Calculated properties

Calculations on trigonal Pt$_2$Cu$_4$Al$_9$ intermetallic (P$\bar{3}$m1, trigonal) with MS-PBEl (remark: doubtful: it includes the strain energy of another functional's geometry) yield a ΔH$_f$ of -0.51 eV per atom.
With HSE06+D3(BJ), we obtain for trigonal NbPt$_4$Se$_8$Te$_2$ (P3m1, trigonal) (remark: doubtful: it includes the strain energy of another functional's geometry) a ΔH$_f$ of -0.41 eV per atom.